r2SCAN+rVV10 run on Pd4Pt2Au3Bi (space group I4/mmm) finished: calculated density = 16.37 g/cm^3, energy above the convex hull of competing phases = 41 meV per atom, cohesive energy Ec = 4.51 eV atom⁻¹, electronic density of states at the Fermi level N(EF) = 0.58 per eV per atom
r2SCAN+U+rVV10 run on Tl23Cu8MoIBr47 (space group P1) finished: shear modulus G = 8 GPa, elastic modulus = 23 GPa
r2SCAN+rVV10 run on Ag12Cd6Sn4MoSiTe12Se12 (space group C2) finished: ΔHf = -0.26 eV atom⁻¹
r2SCAN+U+rVV10 run on Ni4(NO2)(NO3)7 (space group P1) finished: ΔHf = -0.56 eV atom⁻¹
DFT-r2SCAN run on CaPdAlSi2 (space group I-4m2) finished: computed band gap Eg = 0.00 eV
DFT-r2SCAN run on Y2CdF8 (space group P21/c) finished: incompressibility = 65 GPa
DFT-r2SCAN run on AlHfF7(010) (space group Pnma) finished: surface energy σ = 0.93 J/m^2
r2SCAN+U run on MgZnMo4O8 (space group F-43m) finished: incompressibility = 163 GPa
RPBE run on CrB-type ScSi(010) (remark: on (010), next to Sc and Si) finished: dissociative adsorption barrier of gas-phase H2 (RPBE) = 0.68 eV, ETS for H2 dissociation in RPBE = 0.68 eV
r2SCAN+rVV10 run on Cd6SnSe4S4 (space group P-42m), interstitial silver atom (Ag(i)) (remark: may include the filling of a band) finished: interstitial silver binding energy = -0.70 eV
DFT-r2SCAN run on CdBe3Te4 (space group I-42m) finished: r2SCAN electronic dielectric constant = 7.14
DFT-r2SCAN run on KGaTiO4 (space group I-4) finished: hole self-trapping energy = 0.94 eV, self-trapped hole level depth = 2.06 eV
DFT-r2SCAN run on Zr3Ru12AlC4 (space group Cmmm) finished: total magnetic moment per atom = 0.00 μB/atom
DFT-r2SCAN run on NaCo2As2 (space group I4/mmm) finished: incompressibility = 54 GPa
r2SCAN+U run on Li2CrO4 (space group R-3) finished: total magnetic moment per atom = 0.00 μB/atom
the study of doping limits (r2SCAN, against HSE06's band edges) run on KTaN2 (space group R-3m) finished: p-type doping limit relative to the valence band maximum = 0.93 eV, EC − EF at the n-type doping limit = 0.37 eV, higher of the two doping limits, each measured into the gap from its band edge = 0.93 eV
r2SCAN+rVV10 run on Ca3GeO4(O2) (space group Pnma) finished: volume per atom = 13.5 Å3/atom
DFT-r2SCAN run on NdBeB2ON3 (space group P31c) finished: calculated density = 5.11 g/cm^3, energy above the convex hull of competing phases = 98 meV per atom
DFT-r2SCAN run on Be4Zn2As2Te3(116) (space group I-4m2) finished: surface energy σ = 0.53 J/m^2
DFT (LDA) run on La2Pt6Si (space group R-3m) finished: volume per atom = 17.9 Å3/atom
DD-RSH-CAM with spin-orbit coupling run on LiCuMgSe2 (space group P3m1) finished: computed band gap Eg = 2.75 eV
r2SCAN+rVV10 run on Cs2La3BiTe4 (space group Cmmm) finished: volume per atom = 41.0 Å3/atom
DFT-r2SCAN run on CaMgAl2Si2N6 (space group Pc) finished: incompressibility = 178 GPa
DFT-r2SCAN run on Th7ZrN8H8 (space group F-43m), neutral nitrogen vacancy (V(N)) finished: M_tot(with vacancy) − M_tot(pristine) = 1 μ_B
DFT-r2SCAN run on Li4Ru6Ga2Al5(001) (space group I4/mmm) finished: surface energy σ = 0.47 J/m^2
DFT-r2SCAN run on CsOs8Si6As2 (space group P4/mmm) finished: ΔHf = -0.27 eV atom⁻¹
DFT-r2SCAN run on LaLu5Mg4Ga2HfGe3O24 (space group C2) finished: computed band gap Eg = 3.77 eV
the study of a defect (r2SCAN, against HSE06's band edges) run on KZr2N3 (space group I4/mmm), nitrogen vacancy (V(N)) finished: ΔHf of the defect at EF = E_VBM + Eg/2 in its most favorable growth limit = 1.60 eV
DFT-PBEsol run on KYZrO4 (space group P-421m) finished: volume per atom = 14.9 Å3/atom
DFT-PBEsol run on NbW2B (space group Cmcm) finished: calculated density = 14.56 g/cm^3, energy above the convex hull of competing phases = 13 meV per atom, electronic density of states at the Fermi level N(EF) = 0.31 per eV per atom
DFT-r2SCAN run on W3Te2Se4 (space group C2/m) finished: incompressibility = 31 GPa
DFT-r2SCAN run on Ba2P7Br (space group P21/m) finished: total magnetic moment per atom = 0.00 μB/atom